compound; case; functional; remark; result
rutile titanium dioxide; Zn_Ti defect, charge 0, atom: O with 1 O at 1.48 Å and 3 Ti at 2.08 to 2.22 Å, 4.3 Å from the defect; DFT (r2SCAN); -; "Bader charge of O (ground state) -0.69 e; change in the Bader charge of O (from the perfect crystal) 0.48 e"
slab model of the tetragonal ZrO₂ (112) surface (P42/nmc, free-standing, 8 cation layers); indexed with a = 3.6 Å, b = 3.6 Å, c = 5.2 Å, 1 × (O → 2 F) per 37 Å² surface cell on each side; LDA on r2SCAN+rVV10 geometries; not checked against measurements; energy of the crystal that it was cut from relative to the bulk monoclinic (P21/c) phase 54.7 meV per cation
the gas-phase dissociative electron attachment e⁻ + InCl3(NCMe) → InCl2(NCMe) + Cl⁻; NCMe: acetonitrile; r2SCAN-D4//ωB97X-D3(BJ); not checked against measurements; thermochemical threshold energy at 0 K 0.34 eV
In in place of one Si atom 1.9 Å below the Si-terminated TaSi2(10-12) surface; -; BEEF-vdW on rescaled rev-vdW-DF2 geometries; the same calculation in rev-vdW-DF2 missed its lab check on pure metals; "substitution energy (In taken from gaseous InH3 minus 3/2 H2, Si returned to solid Si) 0.42 eV; segregation energy (from the like site 4.2 Å deep, negative if this site is favored) 0.23 eV"
gaseous ReO3H; name: hydridotrioxorhenium; binary-encounter-Bethe (BEB) theory on Hartree-Fock orbitals with an ωB97M-V threshold; "not checked against measurements; Hartree-Fock's electronic state may differ from DFT's"; "peak total electron-impact ionization cross section 7.63 Å²; electron energy at the peak of the ionization cross section 99 eV"
gaseous SiEtF; name: ethylfluorosilicon; B2GP-PLYP-D3(BJ)//ωB97X-D3(BJ); -; adiabatic electron affinity 0.42 eV
gaseous Mo(SiHCl2)Cl3; -; ωB97X-D3(BJ); -; dipole moment 1.67 D
displacement of one H₂O from [Pd(H₂O)₄]²⁺(aq) by C₂H₂N₃⁻(aq) to form [Pd(C₂H₃N₃)(OH)(H₂O)₂]⁺(aq); ligand, in any protonation state: 1,2,4-triazole; ωB97M-V/SMD//B3LYP-D4 with 12 explicit outer waters; "this method missed its lab check; the method's mean absolute error on like measurements is 1.8 log units; a structure keeps a stray imaginary mode"; "log10 of the binding constant at 25 °C 13.8; standard Gibbs energy of reaction at 25 °C -78.8 kJ/mol"
MoBr₄ + BH₃ → MoHBr₃ + BH₂Br (gas-phase ligand exchange); -; collision-limit rate theory on PW6B95-D3(BJ)//ωB97X-D3(BJ); "not checked against measurements; no saddle was found, and the real rate may be far lower"; "log10 of an upper bound on the rate constant in cm³ molecule⁻¹ s⁻¹ (100 °C, high-pressure limit) -12.4; log10 of an upper bound on the rate constant in cm³ molecule⁻¹ s⁻¹ (200 °C, high-pressure limit) -11.3; log10 of an upper bound on the rate constant in cm³ molecule⁻¹ s⁻¹ (300 °C, high-pressure limit) -10.6; log10 of an upper bound on the rate constant in cm³ molecule⁻¹ s⁻¹ (400 °C, high-pressure limit) -10.1"
a-In–Ga–Zn–O with cation ratio In:Ga:Zn = 2:1:1; "Ga atom (neighbours O at 1.84, 1.86, 1.86 and 1.87 Å; nearest metal In at 2.94 Å), defect-free quenched configuration #7"; HSE06 ΔSCF on r2SCAN geometries; "not checked against measurements; a learned potential made the glass"; core-level Ga 2p binding-energy shift (relative to its element's mean in the defect-free film) -0.13 eV
Br atom transfer from adsorbed AlBrI₂ to the Al-terminated Al₃Ta(110) surface, leaving AlI₂*; -; rev-vdW-DF2; -; "Al-Br distance in the transition state (breaking bond) 4.88 Å; magnitude of the transition state's imaginary frequency (rigid slab) 12 cm-1; net Bader charge on the adsorbate in the transition state -1.16 e; zero-point correction to the forward barrier -0.01 eV"
the gas-phase dissociation MoSCl4 → MoCl4 + S; -; r2SCAN-D4//ωB97X-D3(BJ); not checked against measurements; bond dissociation energy at 0 K 3.08 eV
beta-silicon nitride; Mn_Si defect, M_tot = 4 μ_B at q = -1, M_tot = 5 μ_B at q = -2; hybrid DFT (HSE06); such energies were too low in their lab check; "vertical emission energy if radiative (electron capture at charge -1) 2.07 eV; vertical photoionization energy (electron release from charge -2) 3.69 eV; vertical emission energy if radiative (hole capture at charge -2) 2.07 eV; vertical photoionization energy (hole release from charge -1) 3.70 eV"
Si(100)-(2×1):Cl with one Cl on each dimer atom; "etch step (*Si)2(*SiCl)GeCl + HCl(g) → (*Si)2GeCl2 + *SiHCl (HCl breaking the Ge-Si dimer bond; Ge in place of the reacting Si atom), A = 1.18 nm² per surface cell"; RPBE//r2SCAN+rVV10; not checked against measurements; "adsorption energy before reaction (negative if bound) 0.03 eV; reaction energy (from the separated reactants to the product) 1.19 eV"
gas-phase reaction e + (LiCl)2 → LiCl + LiCl⁻ (dissociative attachment); -; ωB97M-V//ωB97X-D3(BJ); not checked against measurements; thermochemical threshold energy at 0 K 1.70 eV
H/Si₀.₅Ge₀.₅(100)-(2×1) with two H per dimer, one on each atom; "C atom (in C5H9N2, which has no bond to the surface; bonded to H and 2 N) of reacted 1,3-dimethylimidazol-2-ylidene (turned into C5H9N2 (with H from the slab, with no bond to the surface)), at a coverage of 0.82/nm²"; r2SCAN on r2SCAN+rVV10 geometries; "one random arrangement of the alloy; other products may be lower; a charge-transfer final state, so the main line may lie higher"; "Bader charge of C (with the core hole, counting its charge) -0.32 e; adsorbate's gain of Bader electrons with the core hole (which overstates the charge transfer) 0.57"
amorphous In-Zn oxide (In:Zn = 1:1); "O atom (bonded to 4 In; 2.97 Å from the defect) at interstitial H (charge -1; as H on metal; nearest metals Zn at 1.7 Å, In at 1.9 Å, Zn at 2.5 Å, Zn at 3.2 Å and In at 3.3 Å)"; DFT (r2SCAN); "such values missed their lab check; a learned potential made the glass; usually not the lowest form at this charge"; "quadrupole coupling C_Q of ¹⁷O 1.10 MHz; field-gradient asymmetry η 0.75"
bare α-Al2O3(0001); ordered monolayer of the carboxylic acid C12H24O3 (R-COOH → RCOO* + H*, R = 11-hydroxyundecyl, H* on a surface anion); r2SCAN+rVV10 on rev-vdW-DF2 geometries; this kind of calculation missed its lab check; packing density with the lowest energy per molecule (out of 2.56, 3.41 and 5.11) 3.41 molecules/nm²
single phosphorus solute atom on a substitutional site 4.3 Å below the (111) surface of rhodium; -; rev-vdW-DF2; this method missed its lab check on pure metals; substitution energy (P taken from gaseous PH3 minus 3/2 H2, Rh returned to solid Rh) -0.36 eV
aluminum nitride; diffusion of Al-site Zr via Al vacancies, path: the lowest for long-range travel, charge -2; DFT (r2SCAN); "a rival form or path lies close; not checked against measurements"; "migration barrier at a hydrostatic volume change of -1.5% 3.077 eV; migration barrier at a hydrostatic volume change of +1.5% 2.969 eV; migration barrier at -2% biaxial strain in the (001) plane 2.744 eV; migration barrier at +2% biaxial strain in the (001) plane 3.121 eV; migration barrier at -1% strain under uniaxial stress along [100] in the most favourable orientation 2.987 eV; migration barrier at +1% strain under uniaxial stress along [100] in the most favourable orientation 3.058 eV"
ionic dissociation of C₆H₅N₃ in liquid H2O yielding C₆H₄N₃⁻ + H⁺; ligand, in any protonation state: benzotriazole; ωB97M-V/SMD//B3LYP-D4 with no outer waters and a literature proton hydration energy; "this method missed its lab check; the method's mean absolute error on like measurements is 3.0 log units"; "pKa at 25 °C 10.9; standard Gibbs energy of reaction at 25 °C 62.1 kJ/mol"
Na atom dissolved interstitially in amorphous TiN; starting positions at the largest voids, after relaxation, mean over sites; DFT (r2SCAN); "not checked against measurements; a learned potential made the glass; the glass settled further at some sites"; solution energy (against bulk Na) 0.95 eV
CH₃Cl/IrSi(011), Si-terminated, axes b < a < c; -; r2SCAN+rVV10//rev-vdW-DF2; the same calculation in rev-vdW-DF2 missed its lab check on binding energies; "harmonic free energy of adsorption at 10 Pa (200 °C) 0.47 eV; harmonic free energy of adsorption at 10 Pa (300 °C) 0.68 eV; harmonic free energy of adsorption at 10 Pa (400 °C) 0.88 eV"
a free-standing (001) film of 6 cation layers cut from tetragonal (P42/nmc) Hf0.5Zr0.5O2; indexed on a 3.6 × 3.6 × 5.2 Å cell, Hf and Zr in alternate planes, 2×1 cell, bare; one-shot HSE06 on r2SCAN+rVV10 orbitals and geometries; not checked against measurements; energy of the crystal that it was cut from relative to the bulk monoclinic (P21/c) phase 125.5 meV per cation
Sn-doped tetragonal Hf₀.₅Zr₀.₅O₂ (P42/nmc) with 6.25% of the cation sites substituted; zero stress, one Hf₁₅Zr₁₅Sn₂O₆₄ special quasirandom structure (SQS); DFT-PBEsol; the same calculation in r2SCAN+rVV10 missed its lab check; energy relative to the polar Pca21 phase 46.5 meV per formula unit
aqueous [Cu(CN)(H₂O)₄]⁺ ion; "square pyramidal, doublet, ligand bound by 1 C; ligand, in any protonation state: cyanide"; B3LYP-D4/C-PCM with 12 explicit outer waters; -; "mean bond length from Cu to the ligand's C 1.982 Å; mean bond length from Cu to water 2.101 Å; number of hydrogen bonds donated to the outer waters 8; number of hydrogen bonds accepted from the outer waters 3"
the aqueous cleavage of the Si-N bond of Si(OH)3-NH2 (a cluster model of silicon nitride) by acid hydrolysis with H3O⁺; 2 further explicit waters, etchant at 1 mol/L, associative path; ωB97M-V/SMD//B3LYP-D4; "this method missed its lab check; ωB97M-V's Si-N barriers are far below those from measured etch rates"; "Gibbs energy barrier at 25 °C (largest rise from the reactants or any minimum reached first) 32.2 kJ/mol; log10 of the Eyring rate per bond in s⁻¹ (25 °C, 1 mol/L of etchant) 7.2"
the gas-phase dissociative ionization e⁻ + RuCp(allyl)(CO) → RuCp(CO)⁺ + allyl + 2 e⁻; -; ωB97M-V//ωB97X-D3(BJ); not checked against measurements; thermochemical threshold energy at 0 K 9.96 eV
amorphous InGaZnO4 (cooled at 270 K/ps); "O atom (bonded to 3 In and 2 Zn; 3.64 Å from the defect) at interstitial H (charge +1; as a hydroxyl; nearest metals Zn at 2.4 Å, Zn at 2.5 Å, Ga at 2.6 Å, In at 2.8 Å and Zn at 2.8 Å)"; DFT (r2SCAN); "not checked against measurements; a learned potential made the glass; includes a lasting rearrangement of the glass; without the cell's charged background, about 0.2 eV higher per unit of positive charge; with the core hole its sign may differ"; "initial-state O 1s binding-energy shift (relative to its element's mean in the defect-free film) -0.13 eV; initial-state O 1s binding-energy shift (relative to the same atom without the defect) 0.14 eV"
gas-phase ion-pair formation e⁻ + BMeF → BMe⁺ + F⁻ + e⁻; -; B2GP-PLYP-D3(BJ)//ωB97X-D3(BJ); not checked against measurements; thermochemical threshold energy at 0 K 11.30 eV
antipolar orthorhombic (Pbca) ZrO2 with B on 12.5% of the cation sites and compensating vacancies on 3.12% of the O sites; stress-free, one quasi-random Zr28B4O62 cell; r2SCAN+rVV10; "not checked against measurements; the polar phase is strongly distorted"; energy relative to the polar Pca21 phase -1.5 meV per formula unit
polar o-HfO₂ with 6.25% of the cations replaced by Nd and 1.56% of the O sites left vacant as compensation; σ = 0, Hf₃₀Nd₂O₆₃ SQS (one configuration), monodomain, direction 1 = longest axis, direction 3 = +P defined from the fluorite structure; r2SCAN+rVV10; not checked against measurements; "elastic constant C44 92 GPa; elastic constant C55 85 GPa; elastic constant C66 122 GPa"